Crystal & Space group & Case & Method & Remark & Result \\
\hline
Ti atom inserted into amorphous Al2O3 & - & in charge state +3, EF = (E_VBM + E_CBM)/2, averaged over the most favourable site per cell & r²SCAN+rVV10 on r²SCAN geometries & not checked against measurements; a learned potential made the glass & solution energy (against bulk Ti) -1.70 eV; solution energy (against a free Ti atom) -6.58 eV \\
Ir atom inserted into amorphous Si4O5N2 & - & charge state 0, averaged over the lowest-energy site in each cell & r²SCAN & not checked against measurements; a learned potential made the glass & solution energy (against bulk Ir) 2.43 eV; solution energy (against a free Ir atom) -4.67 eV \\
Ir atom inserted into amorphous Al2SiO5 & - & in charge state +2, EF = (E_VBM + E_CBM)/2, averaged over the most favourable site per cell & r²SCAN+rVV10 on r²SCAN geometries & not checked against measurements; a learned potential made the glass & solution energy (against bulk Ir) 5.25 eV; solution energy (against a free Ir atom) -2.33 eV \\
Ru2Al3 & I4/mmm & Ta on Al's site, the lowest of the inequivalent sites, rich limits set by the pure elements or spontaneous vacancies, ignoring other compounds & RPBE on r²SCAN geometries & not checked against measurements & solution energy (Ru-rich, Ta from bulk Ta) -1.28 eV; solution energy (Al-rich, Ta from bulk Ta) -0.16 eV \\
Mo3Al & Pm-3n, #223 & Na_Al & RPBE on r²SCAN geometries & not checked against measurements & solution energy (against bulk Na and bulk Al) 4.59 eV \\
AuAl2 & Fm-3m & Ag on Al's site & RPBE on r²SCAN geometries & not checked against measurements & solution energy (against bulk Ag and bulk Al) 0.83 eV \\
NiAl (nickel monoaluminide) & Pm-3m, #221 & Ca_Al, element-rich limits at μi = μi(pure element) or where a vacancy formation energy reaches zero, other compounds neglected & RPBE on r²SCAN geometries & not checked against measurements & solution energy (Ni-rich, Ca from bulk Ca) 1.38 eV; solution energy (Al-rich, Ca from bulk Ca) 2.42 eV \\
ZrB2 (zirconium diboride) & P6/mmm, #191 & Nb_Zr, element-rich limits at μi = μi(pure element) or where a vacancy formation energy reaches zero, other compounds neglected & PBEsol on r²SCAN geometries & not checked against measurements; may not be converged with the cell's size & solution energy (Zr-rich, Nb from bulk Nb) 0.84 eV; solution energy (B-rich, Nb from bulk Nb) -2.41 eV \\
Nb atom inserted into amorphous Ta39Al14N47 & - & inserted into the largest voids, then relaxed, average over sites & RPBE on r²SCAN geometries & not checked against measurements; a learned potential made the glass & solution energy (against bulk Nb) 1.13 eV \\
NbSi2 (niobium disilicide) & P6_222, #180 & Os_Nb, element-rich limits at μi = μi(pure element) or where a vacancy formation energy reaches zero, other compounds neglected & RPBE on r²SCAN geometries & not checked against measurements & solution energy (Nb-rich, Os from bulk Os) 1.24 eV; solution energy (Si-rich, Os from bulk Os) -0.34 eV \\
amorphous GeS2 & - & one N2 molecule, at one cell's lowest site, centred 3.3 Å from the nearest atom of the undisturbed glass, closest contact N to Ge 2.98 Å & rev-vdW-DF2 on r²SCAN+rVV10 geometries & not checked against measurements; a learned potential made the glass & solution energy (from the free gas, negative if bound) -0.16 eV \\
added V atom in a-Ti35Al15N50 & - & inserted into the largest voids, then relaxed, average over sites & PBEsol on r²SCAN geometries & not checked against measurements; a learned potential made the glass & solution energy (against bulk V) -0.08 eV \\
Ta (tantalum) & Im-3m, #229 & Fe_i & RPBE on r²SCAN geometries & not checked against measurements & solution energy (against bulk Fe) 2.67 eV \\
WN (tungsten mononitride) & Pm-3m, #221 & chlorine trapped by the tungsten vacancy, V_W-trapped Cl, 3 W/7 N coordination, host N relaxed away from lattice sites, V_W formation counted, referenced to Cl2(g) and pure W & PBEsol on rescaled r²SCAN geometries & not checked against measurements & solution energy (without zero-point energy) 3.43 eV; solution energy (with zero-point energy from r2SCAN) 3.47 eV \\
Ni2Si & Pnma & Zn on Ni's site, the lowest of the inequivalent sites & RPBE on r²SCAN geometries & not checked against measurements & solution energy (against bulk Zn and bulk Ni) 1.25 eV \\
Ta5N6 & P63/mcm & O trapped at a vacancy of Ta, the lowest of the inequivalent Ta sites, O next to 2 Ta and 4 N, including the vacancy's formation, O taken from H2O with release of H2, removed Ta referred to the pure element & r²SCAN & not checked against measurements; the real crystal is probably full of vacancies, unlike this ideal one; a site further from the vacancy may bind it more & solution energy (without zero-point energy) 3.12 eV; solution energy (with zero-point energy) 2.93 eV \\